First-principles data

Within RPBE, F at the Σ19 (116)[1-10] symmetric tilt grain boundary in bcc Mo (1.63 solute atoms per nm²) (remark: the same calculation in r2SCAN missed its lab check) is found to have a minimum segregation energy over all sites, relative to the most stable bulk Mo site (negative if bound) of -2.90 eV.